With GGA-PBE, we obtain for the cobalt boride Co3B [Pnma, orthorhombic] a calculated density of 8.31 g/cc, an E_hull (compound itself excluded from the hull) of 16 meV per atom, a cohesive energy of 5.51 eV/atom and a total DOS at the Fermi energy of 0.92 per eV per atom. In the lab, it shows a density of 8.13 g/cm³ (orthorhombic). Calculations on Ba2CuOsO6 [I4/mmm] with r²SCAN yield a calculated density of 7.78 g/cc, an E_hull (compound itself excluded from the hull) of 9 meV per atom, a cohesive energy of 5.26 eV/atom and a total DOS at the Fermi energy of 0.61 per eV per atom. Calculations on the rhodium palladium telluride Rh8Pd5Te5 [I4/m, tetragonal] with r²SCAN yield a calculated density of 11.16 g/cc, a cohesive energy of 4.36 eV/atom and a total DOS at the Fermi energy of 0.473 per eV per atom. Calculations on Ba2TeSe3 [C2] with r2SCAN+rVV10 yield a calculated density of 5.38 g/cc and a cohesive energy of 4.08 eV/atom. Calculations on Cs2Pu2O7 [I4/mmm] with r²SCAN yield a calculated density of 6.83 g/cc, an E_hull (compound itself excluded from the hull) of 161 meV per atom, a cohesive energy of 4.95 eV/atom and a total DOS at the Fermi energy of 0.34 per eV per atom. With GGA-PBE, we obtain for Na2S2O6 [P21/c] a calculated density of 2.49 g/cc, an E_hull (compound itself excluded from the hull) of 29 meV per atom and a cohesive energy of 4.27 eV/atom. Calculations on SrMnPF [P4/nmm, tetragonal] with r²SCAN yield a calculated density of 4.37 g/cc, an E_hull (compound itself excluded from the hull) of -58 meV per atom and a cohesive energy of 4.58 eV/atom. Calculations on the manganese rhodium germanide Mn4Rh5Ge [R-3m, rhombohedral] with r2SCAN+rVV10 yield a calculated density of 9.74 g/cc, an E_hull (compound itself excluded from the hull) of -8 meV per atom, a cohesive energy of 5.23 eV/atom and a total DOS at the Fermi energy of 0.32 per eV per atom. With r²SCAN, we obtain for LiBPO4F [P21, monoclinic] a calculated density of 2.52 g/cc, an E_hull (compound itself excluded from the hull) of 26 meV per atom and a cohesive energy of 5.55 eV/atom. Calculations on LiAl(SO4)2 [C2, monoclinic] with r²SCAN yield a calculated density of 2.31 g/cc and a cohesive energy of 4.78 eV/atom. Calculations on the magnesium iridium germanide Mg2Ir2Ge [C2/c, monoclinic] with r²SCAN yield a calculated density of 9.53 g/cc, a cohesive energy of 4.78 eV/atom and a total DOS at the Fermi energy of 0.15 per eV per atom. With r²SCAN, we obtain for Zn2(BO3)(OH) [P21, monoclinic] a calculated density of 3.62 g/cc, an E_hull (compound itself excluded from the hull) of 12 meV per atom and a cohesive energy of 4.69 eV/atom.